Calculated properties

Q: What does r2SCAN give for Ag2CoLa8 in C2/m?
A: The net magnetization is 0.00 Bohr magnetons per atom.

Q: What does r2SCAN give for Ni4Pt4V in I4/mmm?
A: The net magnetization is 0.28 Bohr magnetons per atom.

Q: What does r2SCAN+U give for O10ScU3 in P-1?
A: The net magnetization is 0.00 Bohr magnetons per atom.

Q: What does r2SCAN+rVV10 give for Se3Ta2Te in P-6m2?
A: The net magnetization is 0.26 Bohr magnetons per atom.